Simulation summary

| Compound | Symmetry | Case | Functional | Surface energy [J m⁻²] |
|---|---|---|---|---|
| BeZnSe2 | Pmn21 | (010) surface, 7.6 Å film | r²SCAN | 0.47 |
| FrKI2 | R-3m | (10-10) face, 9.0 Å slab | r²SCAN | 0.20 |
| Ta5Nb4Pd | P4/mmm | (110) surface, 9.3 Å film | SevenNet-0 (machine-learned potential) | 2.22 |
| YbNiAl | P-62m | (10-10) face, 17.1 Å slab | GGA-PBEsol | 1.44 |